harmonic transition-state theory on RPBE//rev-vdW-DF2 run on the reaction SiBr2CH3* → CH3* + SiBr2* on Si/Ti-terminated C54-TiSi2(131) (axes a < b < c) (remark: only an estimate, as no saddle converged; a reactant or product has no intact minimum) finished: decadic logarithm of the forward rate coefficient in s⁻¹ at 200 °C = -1.2, decadic logarithm of the forward rate coefficient in s⁻¹ at 300 °C = 1.3, decadic logarithm of the forward rate coefficient in s⁻¹ at 400 °C = 3.1
transition-state theory on optB88-vdW//r2SCAN+rVV10 run on a-Si3N4 with 4.3 NH2/nm² and 4.3 NH/nm², bis(ethylcyclopentadienyl)ruthenium adsorbed on a full inhibitor layer of butyltrihydroxysilane (bound by Si(nBu)(OH)3 + NH2* → SiC4H11O3* + NH3; 3.4 per nm²), slab cell with a surface area of 1.16 nm² (remark: not checked against measurements; one patch of a glass that a learned potential made; the slab has a lower form; with estimated vibrations) finished: activation energy for molecular desorption from the Arrhenius equation at 250 °C = 1.13 eV, log10 of the first-order rate constant for molecular desorption in s⁻¹ at 150 °C = 4.8, log10 of the first-order rate constant for molecular desorption in s⁻¹ at 250 °C = 7.4, log10 of the first-order rate constant for molecular desorption in s⁻¹ at 350 °C = 9.1
scalar-relativistic ωB97M-V run on neutral Ca atom interacting with a neutral Sc atom in vacuum, lowest state found, head-on (180° c.m. scattering), c.m. energies (remark: not checked against measurements) finished: classical turning point at 1000 eV = 0.4808 Å, classical turning point at 3000 eV = 0.3166 Å
LC-ωPBE run on SiO2 on pseudomorphic Si0.75Ge0.25(001) with the in-plane lattice constant of Si, Si dangling bond (backed by two Si and one Ge, a centre of the Pb family) near the interface, 0.9 Å into the Si0.75Ge0.25 from interface 1, total charge 0, reaction: Si• + H2O → Si-OH + H (remark: one path at one site in one model; the released atom ends up bonded, not free; not checked against measurements) finished: relative energy of the initial state (zero: separated neutral dangling bond and H2O gas molecule) = -0.12 eV, transition-state energy relative to the isolated neutral dangling bond and gas-phase H2O = 0.99 eV